First-principles data

We ran rev-vdW-DF2 on the surface dissociation step HfH(NH2)Cl* + * → HfH(NH2)* + Cl* on Hf/N-terminated HfN(100) (remark: this method missed its lab check) and found that its activation energy from the adsorbed reactant is 0.75 eV.

We ran rev-vdW-DF2 on the reaction CH3CH(CH3)OH* → CH3CH(CH3)O* + H* on Ru(0001) precovered with 1.3 COD per nm² (1.59 nm² cell, cod: 1,5-cyclooctadiene) (remark: this method missed its lab check on clean surfaces' barriers) and found that its activation energy from the adsorbed reactant is 0.54 eV.

When the reaction Al(CH3)2(Cp)* → Al(CH3)2* + (Cp)* on Al-terminated Ni2Al3(10-11) is calculated with rev-vdW-DF2 (remark: this method missed its lab check; an adsorbate's ring lies on the surface, and has nearly left its metal), the activation energy from the adsorbed reactant is 0.08 eV.

We ran r2SCAN+rVV10//rev-vdW-DF2 on the reaction Al(CH3CH(CH2)CH3)I2* → Al(CH3CH(CH2)CH3)I* + I* on Al/Cu-terminated θ-CuAl2(101) (remark: the same calculation in rev-vdW-DF2 missed its lab check) and found that its activation energy from the adsorbed reactant is 0.00 eV and its TS energy vs. gas-phase reactant is -2.17 eV.

We ran r2SCAN+rVV10//rev-vdW-DF2 on CH2CCHC* dissociation to CHCCHC* + H* at the (100) surface of rhodium (remark: the same calculation in rev-vdW-DF2 missed its lab check) and found that its activation energy from the adsorbed reactant is 0.24 eV.

We ran r2SCAN+rVV10//rev-vdW-DF2 on the reaction H2* → 2 H* on Mo(321) precovered with 6.3 I per nm² (1.11 nm² cell) (remark: the same calculation in rev-vdW-DF2 missed its lab check on clean surfaces' barriers; an adsorbed state may be short-lived; getting through the layer probably has a higher barrier; the saddle is mainly another motion than the bond's breaking; the top lies below the separated reactants or products) and found that its activation energy from the adsorbed reactant is -0.08 eV.

We ran rev-vdW-DF2 on SiHCl2* → SiCl2* + H* on the Ni/Si-terminated NiSi(010) surface (lattice parameters b < a < c) (remark: this method missed its lab check) and found that its activation energy from the adsorbed reactant is 0.47 eV.

When the elementary step Si3H8* → SiH3SiH2SiH2* + H* on δ-phase Ni2Si(100) in the b < a < c axis setting (Ni termination) with Cl pre-adsorbed at 5.7 per nm² (1.05 nm² cell) is calculated with rev-vdW-DF2 (remark: this method missed its lab check on clean surfaces' barriers; an adsorbed state may be short-lived; it may split as it lands), the activation energy from the adsorbed reactant is 0.13 eV.

When the reaction Ni(iPr-amd)2* → Ni(CH3CH(CH2)NC(CH3)NCH(CH3)CH3)(iPr-amd)* + H* on Al/Ni-terminated NiAl(110) precovered with 21.9 Ni per nm² (1.64 nm² cell, iPr-amd: N,N'-diisopropylacetamidinate) is calculated with rev-vdW-DF2 (remark: this method missed its lab check on clean surfaces' barriers; the barrier may be far too high, as the path may not begin at the reactant's lowest pose; the surface itself rearranges; the program warned about an electronic state), the activation energy from the adsorbed reactant is 1.24 eV and the TS energy vs. gas-phase reactant is -3.34 eV.

When the reaction ScCp3* → ScCp2* + (Cp)* on Sc/Si-terminated ScSi(010) (axes c < a < b) is calculated with r2SCAN+rVV10//rev-vdW-DF2 (remark: the same calculation in rev-vdW-DF2 missed its lab check; an adsorbate's ring lies on the surface, and has nearly left its metal; only an estimate, as no saddle converged), the activation energy from the adsorbed reactant is 0.04 eV.

When the reaction CH3C(O)CHCCH2* → CH2CCHC(CH2)O* + H* on Al/Ru-terminated RuAl(110) is calculated with rev-vdW-DF2 (remark: this method missed its lab check), the activation energy from the adsorbed reactant is 0.52 eV and the TS energy vs. gas-phase reactant is -2.78 eV.

We ran optB88-vdW//rev-vdW-DF2 on Cl transfer from adsorbed SiClF2 to the Mo/Si-terminated tetragonal MoSi2(110) surface to give SiF2* and Cl* (remark: the same calculation in rev-vdW-DF2 missed its lab check) and found that its activation energy from the adsorbed reactant is 0.04 eV.